Simulation summary

We ran r²SCAN on KAgO2 (space group C2/c) and found that its avg. NN distance at the K site (6 neighbors) is 2.785 Å.

We ran r²SCAN on K₆H₄IBr (space group C2/m, no. 12) and found that its avg. NN distance at the K site (6 neighbors) is 3.074 Å.

We ran r²SCAN on InKCs₂I₄ (space group P2/m, no. 10) and found that its avg. NN distance at the K site (6 neighbors) is 3.578 Å.

When AuK₄HCl₂ (space group P2/m, no. 10) is calculated with HSE, the avg. NN distance at the K site (6 neighbors) is 3.191 Å.